Li1 Nd1 Se2 (R-3m)
functional: DFT (r2SCAN)
bulk modulus: 39 GPa

Co9 Mo1 Ta2 (R3m)
functional: EAM (force field)
bulk modulus: 195 GPa

ordered Zr$_{0.75}$Ti$_{0.25}$Se$_2$ (Cmmm)
functional: WC
volume: 25.2 Å³/atom

MgHg4SeTe4 (Imm2)
functional: DFT-PBEsol
shear modulus (Hill average): 13.78 GPa
Young's modulus (Hill average): 37.26 GPa
Poisson's ratio (Hill average): 0.352
longitudinal speed of sound in a polycrystal: 2.901 km/s
transverse speed of sound in a polycrystal: 1.387 km/s
elastic Debye temperature: 145.1 K

Fe1 Hg2 Se1 Te2 (C2/m)
functional: MACE-MPA-0 (machine-learned potential)
remark: without LO-TO splitting
highest zone-center phonon frequency: 222 cm-1

B5AlN4P2 (R3), -0.5% biaxial strain in the (0001) plane
functional: DFT (r2SCAN)
mean electron effective mass: 0.66 m_e

Au3 Ni3 Sn2 (Pm), (001) biaxial strain, ε = -0.8%
functional: PET-OMat-S (machine-learned potential)
volume: 16.1 Å³/atom

Sr2HfFeO6 (Fm-3m)
functional: CHGNet 0.3.0 (machine-learned potential)
shear modulus (Hill average): 47.51 GPa
Young's modulus (Hill average): 125.9 GPa
elastic constant C11: 172.0 GPa
elastic constant C12: 93.39 GPa
elastic constant C44: 53.94 GPa
Poisson's ratio (Hill average): 0.325